[LAK on r2SCAN geometries] a-GaZnO (Ga:Zn = 1:1), Zn atom (neighbours O at 1.86, 1.88 and 1.89 Å; nearest metal Zn at 2.98 Å; 2.13 Å from the defect) at an O vacancy (charge +2; the missing O was bonded to 4 Zn; nearest metals Zn at 1.8 Å, Zn at 2.1 Å, Zn at 2.4 Å, Zn at 2.5 Å and Ga at 3.0 Å) (remark: such values missed their lab check; a learned potential made the glass): ⁶⁷Zn quadrupole coupling C_Q (eQV_zz/h) = 55.9 MHz, asymmetry parameter η of the electric field gradient tensor = 0.32
[transition-state theory on r2SCAN+rVV10] vitreous SnO2, reaction Sn-O + H2O → Sn-OH + H-O of one molecule with one Sn-O bond, one bond chosen as representative, 2.05 Å long, coordination 6 O at the attacked Sn and 3 Sn at the leaving O, angles to the bond at that O 102° and 130° (remark: not checked against measurements; a learned potential made the glass; other bonds change too; the search is unsure in glasses with a metal; the attacked bond doesn't fully break; includes a lasting rearrangement of the glass; no tunnelling or back reaction): log10 of the reaction rate per bond in s⁻¹ at 400 °C, in equilibrium with the gas at 1 bar = -6.5, log10 of the reaction rate per bond in s⁻¹ at 900 °C, in equilibrium with the gas at 1 bar = -1.7